First-principles data

crystal & space group & method & remark & result & lab value \\
\hline
BaZn2Al2 & I4/mmm & r2SCAN & - & formation energy -0.28 eV/atom & - \\
intermetallic Hf2Pd3Cu2 & C2/m & r2SCAN & - & states at the Fermi level 0.36 per eV per atom & - \\
intermetallic CeCr2Al20 & Fd-3m & r2SCAN & - & electrons per atom (filled shells, Ce 5d) 2.9; band centre from the Fermi level (filled shells, Ce 5d) -3.08 eV; electrons per atom (filled shells, Ce 4f) 1.2; band centre from the Fermi level (filled shells, Ce 4f) -0.51 eV; electrons per atom (filled shells, Cr 3d) 5.6; band centre from the Fermi level (filled shells, Cr 3d) -2.24 eV & - \\
NbAgTeO6 & P-31c & r2SCAN & - & bulk modulus 80 GPa & - \\
titanium manganese boride TiMn2B4 & Immm & r2SCAN & metallic, and in good metals electrons carry most of the heat & bulk over shear modulus 1.09; longitudinal sound speed 9.75 km/s; transverse sound speed 6.27 km/s; mean sound speed 6.88 km/s; Debye temperature 1004 K; minimum lattice thermal conductivity 3.0 W/(m K) & - \\
C32H20N4 & P-1 & r2SCAN+rVV10 & - & bulk modulus 13 GPa & - \\
intermetallic Mg3HfZr3 & P63/m & r2SCAN & - & interband ε2 (0.5 eV) 58; interband ε2 (0.75 eV) 60; interband ε2 (1 eV) 48; interband ε2 (1.25 eV) 36; interband ε2 (1.5 eV) 30; interband ε2 (2 eV) 22 & - \\
GaMgBO4 & Cmcm & r2SCAN shifted to the HSE06 gap & - & onset of direct absorption at 1 per μm 5.32 eV; computed onset above band gap 0.41 eV; onset of direct absorption at 10 per μm 6.76 eV; direct absorption at 589 nm 0.00 per μm; efficiency of an ideal solar cell 0.5 μm thick by direct absorption 0.0 % & - \\
yttrium ruthenium silicide Y2Ru2Si & C2/c & r2SCAN & - & elastic constant (C46) 9.6 GPa & - \\
thallium tin selenide Tl2Sn2Se3 & C2/m & r2SCAN+rVV10 & - & interband ε2 (0.5 eV) 0.17; interband ε2 (0.75 eV) 0.58; interband ε2 (1 eV) 1.9; interband ε2 (1.25 eV) 4.9; interband ε2 (1.5 eV) 8.8; interband ε2 (2 eV) 17 & - \\
PuAg3Br2F6 & C2/m & HSE06 & - & computed band gap 0.58 eV & - \\
La2CoCu3As4 & P-4m2 & r2SCAN & - & band centre from the Fermi level (filled shells, Cu 3d) -3.78 eV; electrons per atom (filled shells, As 4s) 1.6; band centre from the Fermi level (filled shells, As 4s) -11.68 eV; electrons per atom (filled shells, As 4p) 3.8; band centre from the Fermi level (filled shells, As 4p) -4.06 eV & - \\
FeCoRh & I4mm & r2SCAN & - & absorption of a small sphere in water (400 to 700 nm) 12 μm²/μm³; absorption of a small sphere in water (700 to 1350 nm) 4.0 μm²/μm³ & - \\
zavaritskite (bismuth oxide fluoride) & P4/nmm & GW (G0W0 from r2SCAN) & - & computed band gap 4.98 eV & band gap 3.64 eV \\
platinum aluminum germanide Pt5AlGe & P4/mmm & r2SCAN & - & interband ε2 (0.5 eV) 30; interband ε2 (0.75 eV) 22; interband ε2 (1 eV) 19; interband ε2 (1.25 eV) 25; interband ε2 (1.5 eV) 44; interband ε2 (2 eV) 32 & - \\
ScCsPo2 & P63/mmc & r2SCAN+rVV10 & - & volume 37.9 Å³/atom & - \\